Simulation summary

According to WC, Co4PtAl5 (P4/mmm) (+1.12% shear strain between [110] and [001]) has a density of electronic states g(E) within roughly 0.2 eV on either side of the Fermi level of 0.349 states/eV per atom. According to DFT (PBEsol), YAgSe2 (P-421m) has a softest optical mode frequency at q = 0 (negative if unstable) of 44.18 cm-1. According to hybrid DFT (HSE06), Ag4SnSb (P4/mmm) (+1.5% biaxial strain in the (110) plane, other dimensions held) has a softest optical mode frequency at q = 0 (negative if unstable) of 39.63 cm-1. According to DFT (PBEsol), Li7TaO6 (R3) (-0.75% biaxial strain in the (11-20) plane) (remark: without LO-TO splitting) has a highest-frequency Γ mode without LO–TO splitting of 747 cm-1. At the hybrid DFT (HSE06) level, Mg4Cd2TeSe5 (P1) (+2% uniaxial strain along [001]) shows a calculated E_gap of 2.61 eV. According to DFT (r2SCAN), MoTiSi3C5 (P3m1) has a mass density of 4.194 g/cm3, a ⟨d_NN⟩ of 1.920 angstrom, a cell parameter a of 3.134 angstrom, a lattice parameter c of 13.41 angstrom and an average Mo-site bond length (4 nearest neighbors) of 2.042 angstrom. At the DFT-LDA level, Ga2B3P5 (Imm2) (remark: doubtful: it includes the strain energy of another functional's geometry) shows a heat of formation of -0.29 eV per atom. At the DFT-LDA level, AlBN2 (P3m1) (+1% biaxial strain in the (0001) plane, other dimensions held) shows a calculated E_g (direct) of 5.299 eV. According to DFT (PBEsol), MnCo (Pm-3m) (+2.4% biaxial strain in the (110) plane) (remark: without LO-TO splitting) has a highest-frequency Γ mode without LO–TO splitting of 273 cm-1. According to DFT (r2SCAN), Al2ZrO5 (Cmcm) (+1% biaxial strain in the (001) plane) has a cell volume per atom of 11.2 Å³ per atom. According to DFT (PBEsol), Sb3GaN4 (P3m1) has a density of electronic states g(E) within roughly 0.2 eV on either side of the Fermi level of 0.325 states/eV per atom. According to DFT (PBEsol), NbVNi2 (Imma) has a heat of formation of -0.13 eV per atom. According to DFT (r2SCAN), CaLa2Pd3 (P4/mmm) has a cell parameter a of 3.631 angstrom, a lattice parameter c of 10.83 angstrom, a mass density of 7.409 g/cm3, a ⟨d_NN⟩ of 3.116 angstrom and an average distance d_avg from Pd to the 8 nearest atoms of 3.139 angstrom. According to vdW-DF2, RbMg4Sb3 (P4/mmm) (at 8 GPa) (remark: without LO-TO splitting) has a highest-frequency Γ mode without LO–TO splitting of 304 cm-1. At the DFT (r2SCAN) level, Ni2AuGa (Fm-3m) shows a mass density of 12.25 g/cm3, a ⟨d_NN⟩ of 2.567 angstrom, a cell parameter a of 5.927 angstrom and an average Ga-site bond length (8 nearest neighbors) of 2.567 angstrom. At the DFT (PBEsol) level, Mo2VN3 (Amm2) shows a softest optical mode frequency at q = 0 (negative if unstable) of 157.4 cm-1, a λ_ep of 0.572 and an electron mean free path (EMFP) at 300 K of 5.075 nm.